Simulation summary

| Compound | Symmetry | Case | Method | Result |
|---|---|---|---|---|
| AlB2-type NbB2 | P6/mmm | +3.6% biaxial strain in the (10-10) plane, other dimensions held | HSE06 | average DOS within approximately ±0.2 eV of the Fermi level 0.301 states/eV per atom; ⟨vF⟩ 9.610 10⁵ m/s; E_strained − E_unstrained 51.58 meV atom⁻¹; average of the two in-plane principal stresses (tension taken as positive) 23.30 GPa |
| HfOS | P213 | -1.5% uniaxial strain along [001] | PBEsol | total (electronic + ionic) dielectric constant 16.1 |
| CFN | I4mm | at 2 GPa | HSE06+D3 | computed band-gap energy 7.62 eV |
| SrLaLiSTe2 | Cmcm | - | r2SCAN | average electron effective mass 0.48 m₀ |